DFT results

Crystal, Space group, Method, Result
bilayer of Mg(OH)2, -, r2SCAN+rVV10, ideal work of separation 0.544 J m-2; tangential interface stiffness (K_t) 68.1 GPa/nm; interlayer gap d_gap (nucleus to nucleus) 0.625 Å
W3Nb6Ta, P2_1/m, r2SCAN+rVV10, adhesion energy per unit area on Zn(0001) calculated with r2SCAN+rVV10 3.28 J m-2; r2SCAN+rVV10 wetting ratio with Zn(0001) 2.75
AlCo4Fe5, P4/mmm, r²SCAN, max. atomic moment 3.10 μ_B; saturation magnetic polarisation J_s 0.00 T; abs(P(E_F)) 0.00 %; energy by which FM order is favored over the best competing order -11 meV per magnetic atom
strontium fluoride (110) (Fm-3m)/yttrium dititanate (110) (Fd-3m), -, r2SCAN+rVV10, work of separation W_sep 0.808 J m-2; shortest interatomic distance across the interface 2.17 Å; interface dipole Δ -0.857 eV